| Compound | Symmetry | Case | Functional | Remark | Result |
|---|---|---|---|---|---|
| L12 Pd3Ti | - | silicon at the palladium position (SiPd), 1 out of 24 | r²SCAN+rVV10 | - | DOS within ~0.4 eV of E_F 0.997 states/eV per atom |
| YAlCO | R-3m | (11-20) surface, 3.4 Å film | DFT (LDA) | - | ionization potential (IP) 3.66 eV |
| trigonal Fe3Ga2Nb | P-3m1, trigonal | (10-10) face, film thickness 7.1 Å | DFT (r2SCAN) | doubtful | work function 3.95 eV |
| monoclinic ClCs2HO | P21/m, monoclinic | - | r²SCAN+rVV10 | - | atomic volume 27.3 A^3/atom |
| trigonal CoFeSi | P-3m1, trigonal | - | PBEsol+DMFT | - | maximum long-time d-shell magnetic moment in the paramagnetic phase 2.334 μB; maximum instantaneous local moment of a d shell 2.582 μB |
| chalcopyrite AlCuSe2 | I-42d, tetragonal | tellurium at the aluminum position (TeAl), 1 out of 8 | DFT (PBEsol) | doubtful | total magnetic moment per cell 0.323 μB; largest local magnetic moment (spin contribution) 0.070 μB |
| orthorhombic Cu5Pd | Cmmm, orthorhombic | (100) face, film thickness 3.7 Å | hybrid DFT (HSE06) | doubtful: it includes the strain energy of another functional's geometry | surface energy per unit area 1.45 J/m^2 |
| monoclinic Be3Mg3NiO8 | C2/m, monoclinic | - | hybrid DFT (HSE06) | - | mean nearest-neighbour (NN) distance of magnesium for a coordination number of 6 1.998 Å; mean nearest-neighbour (NN) distance of beryllium for a coordination number of 6 1.946 Å |
| monoclinic MgS3Se3Zn5 | Cm, monoclinic | phosphorus at the sulfur position (PS) (next to 2 Mg and 2 Zn), x_P = 11.1% | DFT (r2SCAN) | - | lattice constant a 14.67 Å; unit cell dimension b 3.954 Å; lattice parameter c 9.336 Å; average distance from the dopant site to its 4 nearest neighbors 2.409 Å; relative variation of the volume per atom 0.350 % |
| Ta4Nb4AsP7 | Cm | Hf substituting for Ta (site 2 of 4), 1 in 8 | r²SCAN+SOC | - | DOS within ~0.4 eV of E_F 0.295 states/eV per atom |
| L10 AuCu | - | (101) face, film thickness 6.6 Å | r²SCAN+SOC | - | DOS within ~0.2 eV of E_F 0.314 states/eV per atom |
| monoclinic ordered Cd0.2Mg0.4Zn0.4O | C2, monoclinic | - | MACE-MPA-0 (machine-learned potential) | - | atomic volume 13.1 A^3/atom |
| orthorhombic CrO4Pd | Cmmm, orthorhombic | (100) face, film thickness 9.4 Å | TM | - | DOS within ~0.2 eV of E_F 0.391 states/eV per atom; spin polarisation of the electronic states near the Fermi level 74.21 %; largest local magnetic moment (spin contribution) 1.840 μB |
| tetragonal ordered InP0.2As0.8 | I4/mmm, tetragonal | - | DFT (PBEsol) | - | B_0 74 GPa |
| monoclinic YZn9Zr2 | C2/m, monoclinic | - | r²SCAN+SOC | - | DOS within ~0.4 eV of E_F 0.628 states/eV per atom |
| trigonal Co8Nb3Ti | P3m1, trigonal | tantalum at the niobium position (TaNb) (next to 12 Co and 4 Nb), 1 out of 9 | MACE-MPA-0 (machine-learned potential) | - | substitution energy -0.24 eV |
| tetragonal Ba2PdPt3Zn4 | P-4m2, tetragonal | neutral zinc vacancy (VZn) (site 1 of 3), vs. pure elements, 30 atoms/cell | SevenNet-l3i5 (machine-learned potential) | - | formation energy 1.17 eV |
| Cu8Sb | I4/mmm | neutral B interstitial, 27-atom cell, Cu-rich | DFT (PBEsol) | - | formation energy 1.47 eV |
| SnSi10C | Pm | neutral Si vacancy (site 7 of 10), 48-atom cell | SCAN+rVV10 | doubtful: the moment doesn't fit the electron count, so bands are partly filled on this k-mesh | total magnetic moment per cell 0.521 μB; largest local magnetic moment (spin contribution) 0.224 μB |
| tetragonal Al2Co3Fe | P4/mmm, tetragonal | neutral iron vacancy (VFe), periodic cell with 24 atoms | vdW-DF2 | - | DOS within ~0.4 eV of E_F 0.660 states/eV per atom; spin polarisation of the electronic states near the Fermi level -2.85 %; total magnetic moment per cell 13.85 μB; largest local magnetic moment (spin contribution) 2.684 μB |
| LaGa3 | P63/mmc | - | SCAN | - | DOS within ~0.4 eV of E_F 0.292 states/eV per atom |
| tetragonal AgAuMn | I4mm, tetragonal | (100) face, film thickness 6.6 Å | DFT (r2SCAN) | - | magnetization M 1.50 μ_B/atom |
| AgCu2PSe4 | I-42m | (100) surface, 8.6 Å film | DFT (LDA) | doubtful: it includes the strain energy of another functional's geometry | surface energy per unit area 0.63 J/m^2 |
| orthorhombic C2GaTi4 | Cmcm, orthorhombic | neutral gallium on the titanium site (GaTi) (14-fold site), vs. pure elements, 42 atoms/cell | MACE-MPA-0 (machine-learned potential) | - | formation energy 1.82 eV |